1. monoclinic Ga₂O₃, V_O–Ca_Ga pair, charge +1, on the Ga site with 4 O at 1.84 to 1.87 Å, the O site with 3 Ga at 1.84 to 1.94 Å and the Ga site with 6 O at 1.94 to 2.07 Å, atom: Ga with 5 O at 1.83 to 2.31 Å, part of the defect: r2SCAN net Bader charge on Ga in the ground state 1.92 e
2. bare GaN(10-10), surface Ga atom (bonded to 3 N, and to P of the adsorbate; 0.1 Å below the adsorbate-free surface's top heavy atom) beside intact adsorbed PH3, coverage 1.01 per nm²: r2SCAN on r2SCAN+rVV10 geometries net Bader charge of the gallium atom in the ground state 1.50 e, QTAIM charge of Ga in the presence of the core hole, including the hole's charge 1.77 e
3. GaAs, Hᵢ–Ga_As pair, charge state -1: r2SCAN QTAIM charge of a single Ga atom 0.8 Å away from the defect centre 0.12 e, QTAIM charge of a single Ga atom 2.3 Å away from the defect centre 0.71 e, QTAIM charge of a single Ga atom 2.4 Å away from the defect centre 0.46 e, Ga Bader charge (mean of 2 atoms, 2.8 Å from defect centre) 0.45 e, As Bader charge (mean of 2 atoms, 3.6 Å from defect centre) -0.67 e, As Bader charge (mean of 2 atoms, 3.7 Å from defect centre) -0.67 e